| formula | space group | functional | B_0 [GPa] |
|---|---|---|---|
| Ba2BiInS5 | Cmc21 | DFT (r2SCAN) | 43 |